Zr₆Al₂CO (C2/m); GGA-PBE (remark: doubtful: it includes the strain energy of another functional's geometry); E_f -0.98 eV/atom
MgAl2O4 (I4/mmm); r2SCAN meta-GGA; E_f -2.14 eV/atom; vs observed: MgAl2O4 (Fd-3m): formation enthalpy = -2306.2 kJ/mol, or -3.4146 eV/atom (298 K)
B3N2P (Cm); MACE-MPA-0+D3(BJ) (machine-learned potential) (remark: doubtful: it relaxed to a cell whose proportions differ from the given one's by over 8%); E_f -0.59 eV/atom
YInN₂ (C2/m), C2/m configuration; GGA-PBEsol; E_f -0.86 eV/atom
VFe₂Al (Fm-3m); TPSS; E_f -0.46 eV/atom
LaGe2TaO8 (I-4m2); GGA-PBEsol; E_f -2.32 eV/atom
AgCuNiSn (Pmm2); GGA-PBEsol; E_f -0.04 eV/atom
Hf2SiN4 (Cc); MS2 (remark: doubtful: it includes the strain energy of another functional's geometry); E_f -1.41 eV/atom
NbTaC₂ (R-3m); GGA-PBEsol; E_f -0.66 eV/atom
ZrTiWC (P-6m2); GGA-PBEsol; E_f -0.22 eV/atom
Tl2ZnCrF7 (Ima2); PBE+U; E_f -2.59 eV/atom
Al₂HgSn (Cm); GGA-PBEsol; E_f 0.08 eV/atom